Computed values

With harmonic transition-state theory on r2SCAN+rVV10//rev-vdW-DF2, we obtain for the reaction N2H4* → 2 NH2* on Rh(211) precovered with 1.7 (MeCp) per nm² (1.78 nm² cell) (remark: the same calculation in rev-vdW-DF2 missed its lab check on clean surfaces' barriers; the layer has a lower arrangement that the search missed; the slab's lower magnetic state isn't used) a lg(k_fwd/s⁻¹) at 200 °C of 8.5, a lg(k_fwd/s⁻¹) at 300 °C of 9.3, a lg(k_fwd/s⁻¹) at 400 °C of 9.9 and a log10(k_rev/s⁻¹) at 300 °C, per site at unit coverages of -12.5.
With harmonic transition-state theory on optB88-vdW//rev-vdW-DF2, we obtain for O3* → O2* + O* on Ir(111) already carrying 7.8 × 10¹⁴ CO/cm² (surface cell area 1.03 nm²) (remark: the same calculation in rev-vdW-DF2 missed its lab check on clean surfaces' barriers; the layer rearranges into a higher form than its reference, and a lower one may exist; an adsorbed state may be short-lived; it may split as it lands; no saddle, as the path falls straight to the products) a lg(k_fwd/s⁻¹) at 200 °C of 13.0, a lg(k_fwd/s⁻¹) at 300 °C of 13.1 and a lg(k_fwd/s⁻¹) at 400 °C of 13.1.